Crystal & Space group & Theory & Result \\
\hline
RbGdMo2O8 & Pbcn & r2SCAN & mass density 4.70 g/cm3; decomposition energy ΔE$_d$ (compound minus competing phases) -33 meV atom⁻¹; E$_{coh}$ per atom 5.85 eV/atom \\
Mn$_9$FeCo$_8$Al$_{18}$ & C2/m, no. 12 & r2SCAN & mass density 5.61 g/cm3; decomposition energy ΔE$_d$ (compound minus competing phases) 25 meV atom⁻¹; E$_{coh}$ per atom 4.17 eV/atom; Fermi-level density of states 0.33 per eV per atom \\
Cs$_3$Ca$_2$Cl$_7$ & I4/mmm, no. 139 & r2SCAN+rVV10 & mass density 3.04 g/cm3; decomposition energy ΔE$_d$ (compound minus competing phases) 2 meV atom⁻¹; E$_{coh}$ per atom 3.96 eV/atom \\
BaLaCuTe$_3$ & Cmcm, no. 63 & r2SCAN+rVV10 & mass density 6.01 g/cm3; decomposition energy ΔE$_d$ (compound minus competing phases) -2 meV atom⁻¹; E$_{coh}$ per atom 4.52 eV/atom \\